Calculated properties

Intact adsorbed COS on Ru(0001), with a quarter layer of O in hcp hollows (2×2) (coverage 0.99 per nm²) was studied in r2SCAN on r2SCAN+rVV10 geometries (remark: partly dissociated, with a bond stretched by over 18%; at best metastable, as a reacted form is lower), where its Φ_(surface+adsorbate) equals 5.39 eV.